Computed values

At the r2SCAN+rVV10 level, a surface O atom (bonded to 2 H and Hf; donating an H bond to O; 1.1 Å below the adsorbate-free surface's top heavy atom) beside intact adsorbed NbCl5 on amorphous HfO₂ surface at a coverage of 6.7 OH per nm² (coverage 0.84 per nm²) (remark: one small patch, and a learned potential made the glass; a bond of the surface opens) shows a shortest O–H bond of 0.96 Å, a largest bond length d(O–H) of 1.02 Å, a r(O-Hf) of 2.18 Å and a H···O distance of the donated hydrogen bond of 1.48 Å.